First-principles data

clean TiN (100) facet, MoCl5 adsorbed on a full inhibitor layer of 1,2-ethanedithiol (bound by ethanedithiol → C2H5S2* + ½ H2; 3.4 per nm²), less one molecule per cell,, 1.78 nm² cell, gas at 10 Pa / transition-state theory on optB88-vdW//r2SCAN+rVV10 (remark: not checked against measurements; the reference layer relaxed to a lower form; with estimated vibrations) / log₁₀ of the equilibrium fractional surface coverage of the undissociated molecule at 400 °C, reactions excluded: 0.0
a-HfO2 slab with 6.7 surface OH per nm², diethylzinc adsorbed on a full inhibitor layer of butanethiol (bound by BuSH + OH* → C4H9S* + H2O; 3.3 per nm²), less one molecule per cell,, 1.19 nm² cell, gas at 10 Pa / transition-state theory on ωB97M-V//r2SCAN+rVV10 (remark: not checked against measurements; one patch of a glass that a learned potential made; with estimated vibrations) / log₁₀ of the equilibrium fractional surface coverage of the undissociated molecule at 250 °C, reactions excluded: -6.0
SiOCH, modeled as methylated amorphous SiO2 with 2.8 Si-CH3 and 1.4 OH per nm², dimethylamine adsorbed on a full inhibitor layer of (dimethylamino)trimethylsilane (bound by SiMe3(NMe2) + H* → SiC3H9* + C2H7N; 0.7 per nm²), 1.45 nm² cell, gas at 10 Pa / transition-state theory on HSE06-D3(BJ)//r2SCAN+rVV10 (remark: r2SCAN+rVV10 missed its lab check on layers' densities and losses; one patch of a glass that a learned potential made; the slab may have a lower form) / log₁₀ of the equilibrium fractional surface coverage of the undissociated molecule at 250 °C, reactions excluded: -8.4
bare W(110) slab, tetrakis(dimethylamido)hafnium adsorbed on a full inhibitor layer of dichlorodimethylsilane (bound by SiMe2Cl2 → SiC2H6* + 2 Cl*; 2.0 per nm²), 1.48 nm² cell, gas at 10 Pa / transition-state theory on rev-vdW-DF2//r2SCAN+rVV10 (remark: not checked against measurements; the inhibitors move aside, over an unknown barrier; with estimated vibrations) / log₁₀ of the equilibrium fractional surface coverage of the undissociated molecule at 250 °C, reactions excluded: -9.9